{"formula": "tetragonal Pb6SSe3Te2", "sg": "P4mm, No. 99", "case": "neutral tellurium on the selenium site (site 1 of 3), 24-atom cell, from the pure elements", "xc": "r²SCAN", "formation energy [eV]": 0.43}